When Hf3NbFe8 (P3m1) (-1.6% uniaxial strain along [0001]) is calculated with SevenNet-l3i5 (machine-learned potential), the energy relative to the unstrained cell is 2.108 meV/atom and the uniaxial stress, positive in tension is -3.020 GPa.